DFT results

surface reaction Al(CH3)3Cl_ads → Al(CH3)2Cl_ads + CH3_ads on Ni2Al3(10-11), Al termination by harmonic transition-state theory on r²SCAN+rVV10//rev-vdW-DF2 (remark: the same calculation in rev-vdW-DF2 missed its lab check on barriers; no saddle, as the path falls straight to the products) => log10(kf/s⁻¹) at 200 °C 10.9, log10(kf/s⁻¹) at 300 °C 10.9, log10(kf/s⁻¹) at 400 °C 10.9, 300 °C reverse rate constant per site at unit coverages, log10(k/s⁻¹) 3.8
Cu (Fm-3m), Mg solute atom at the (111) surface, unreconstructed, with the B step (close-packed, with a triangular microfacet), on the vicinal (332) surface with terraces 11.7 Å wide, one Mg per 7.6 Å of step, with Mg in place of a step-edge Cu atom by DFT (PBEsol) => height relative to the unrelaxed step edge 0.18 angstrom, in-plane offset Δx from the unrelaxed step edge in the step-down direction 0.18 angstrom, shortest Mg-Cu interatomic distance 2.61 angstrom
CH3OH coadsorbed with acac on Rh(211) (acac preadsorbed at 1.7 nm⁻²), 1.78 nm² cell, acac: acetylacetonate by RPBE//rev-vdW-DF2 (remark: the same calculation in rev-vdW-DF2 missed its lab check on clean surfaces) => adsorption energy (negative values indicate binding) -0.36 eV
initial complex formed between RuF5 and HCl in the gas phase before protolytic cleavage to RuClF4 and HF, quartet by ωB97M-V//ωB97X-D3(BJ) (remark: not checked against measurements) => enthalpy change from the free reactants at 298 K -72.7 kJ mol⁻¹
interstitial H in non-crystalline Sn-Zn oxide of metal ratio Sn:Zn = 1:2, mean over sites by DFT (r2SCAN) (remark: a learned potential made the glass; not checked against measurements; only 6 of 18 sites gave a value; in r2SCAN it would probably ionise first at some sites) => minimum barrier for a single hop converting M–H to hydroxyl, q = -1 0.81 eV
Pca2₁ HfO2 with Y on 12.5% and W on 6.25% of the cation sites, stress-free, one quasi-random Hf26Y4W2O64 cell, uniform polarization reversal with oxygen crossing the cation planes, through Pbcm by r²SCAN+rVV10 (remark: not checked against measurements) => switching barrier Eb 174.8 meV per formula unit, ΔE(reversed − initial), same dopant site occupancy 1.8 meV per formula unit, Ps = ΔP/2 along the c axis 70.8 μC cm⁻²
amorphous InGaZnO_x (In/Ga/Zn molar ratio 3/2/1), Ga atom (with a share of the trapped electrons; neighbours O at 1.85, 1.88 and 1.98 Å; nearest metal In at 2.88 Å; 1.82 Å from the defect) at an O vacancy (charge 0; the missing O was bonded to 1 In and 2 Ga; nearest metals In at 1.7 Å, Ga at 1.8 Å, Ga at 2.6 Å, Ga at 3.1 Å and In at 3.8 Å) by DFT (r2SCAN) (remark: a learned potential made the glass) => ns(defect) − ns(no defect) within the same atom's sphere 0.10
CuAl2 (I4/mcm), free-standing 3.11 nm thick (110) film, 29 atomic layers, both faces Al-terminated and cut 1.35 Å above the next Al layer, with 4.9 N atoms/nm² adsorbed in an ordered layer on the top face, 300 K, current along [1-1-1] by DFT (r2SCAN) (remark: not checked against measurements) => ballistic conductance per width G/W at -0.2 eV relative to the Fermi level 23.1 G₀/nm, ballistic conductance per width G/W at -0.1 eV relative to the Fermi level 22.2 G₀/nm, ballistic conductance per width G/W at +0.1 eV relative to the Fermi level 22.7 G₀/nm, ballistic conductance per width G/W at +0.2 eV relative to the Fermi level 24.1 G₀/nm
transition state 1 in the aqueous-phase Hf–O scission of the HfO2 model cluster Hf(OH)3-OHf(OH)3 by H3PO4, 1 further explicit water, etchant at 1 mol/L, a path on which the metal first binds the new group; at this point: Hf-O forms by B3LYP-D4/C-PCM => internuclear distance of the scissile Hf–O bond to the leaving group 1.971 angstrom, modulus of the imaginary frequency ωi 70 cm^-1, internuclear distance of the nascent Hf–O bond 3.220 angstrom, entering group–reaction centre–leaving group angle 82 degrees
amorphous In-Zn oxide (In:Zn = 1:2), O atom (bonded to 2 In and 2 Zn; 3.16 Å from the defect) at interstitial H (charge -1; as H on metal; nearest metals Zn at 1.6 Å, In at 1.8 Å, Zn at 2.3 Å, Zn at 3.3 Å and In at 3.4 Å) by DFT (r2SCAN) (remark: such values missed their lab check; a learned potential made the glass; usually not the lowest form at this charge) => ¹⁷O QCC (C_Q) -1.03 MHz, EFG tensor asymmetry 0.85
3C-SiC (F-43m), Mg at the Si position (MgSi), 3C polytype, charge -1, spin 1/2, about C3v symmetry, nucleus: C with 4 Si at 1.88 to 1.89 Å, 2.89 Å from the atom with the most spin, mean of 3 alike by hybrid DFT (HSE06) => ¹³C Fermi contact term a 13.9 MHz, ¹³C anisotropic hyperfine parameter b (A∥ = a + 2b) 5.71 MHz, spin density integrated over the atom's Voronoi cell 0.051 electrons, integrated s spin density inside the atomic PAW sphere 0.003 electrons, local p-channel spin population (PAW-sphere projection) 0.030 electrons
fivefold site on the (100) surface of ScF3, reaction Sc(dmae)* + 2 F* → Sc vacancy + ScF2(dmae)(g) (dmae = 2-dimethylaminoethoxide) at a top Sc atom (originally bonded to 5 F), 1.62 nm² cell by r²SCAN+rVV10 (remark: not checked against measurements; includes a rearrangement of the surface; the vacancy's form may be peculiar to r2SCAN+rVV10) => energy change on desorption of the etch product 5.72 eV
hexagonal La2O3, Sr at the La position complexed with a H interstitial defect (Sr_La–H_i), charge -1, spin 1/2, about Cs symmetry, nucleus: La with 7 O at 2.35 to 2.74 Å, 4.84 Å from the atom with the most spin, mean of 2 alike by r²SCAN on HSE06 geometries (remark: this charge is never the stable one; the isotropic part lacks core polarization) => isotropic HFCC for lanthanum-139 23.3 MHz, anisotropic ¹³⁹La hyperfine coupling constant b (A∥ = a + 2b) 3.52 MHz
La–Ce co-doped polar o-phase Hf0.5Zr0.5O2 (Pca2_1) with La on 6.25% and Ce on 3.12% of cation sites, compensated by vacancies on 1.56% of O sites, stress-free, one quasi-random Zr15Hf14La2CeO63 cell, uniform polarization reversal with oxygen crossing the cation planes, through Pbcm by DFT (PBEsol) (remark: the same calculation in r2SCAN+rVV10 missed its lab check; real films switch at far lower fields) => Ec,int from the path's maximum slope, forward direction 16.1 MV/cm, homogeneous-switching coercive field from the path's steepest slope, backward 16.1 MV/cm
F⁻ attack on B(OH)2–OSi(OH)3 with B–O bond rupture in water (molecular model of borosilicate glass), no further explicit waters, etchant at 1 mol/L, associative path by r²SCAN-D4/SMD//B3LYP-D4 (remark: this method missed its lab check; the change with temperature is unreliable; with so few waters the barrier may be far off) => log10(k_Eyring/s⁻¹) per bond at 80 °C with 1 mol/L etchant 1.0
reaction SiH3N(CH3)2* → SiH2N(CH3)2* + H* on Si-terminated PtSi(011) (axes b < a < c) precovered with 3.8 N(CH3)2 per nm², 1.58 nm² cell by r²SCAN+rVV10//rev-vdW-DF2 (remark: the same calculation in rev-vdW-DF2 missed its lab check on clean surfaces' barriers; it binds differently on the clean surface) => TS energy shift, covered minus clean surface, gas-referenced 0.83 eV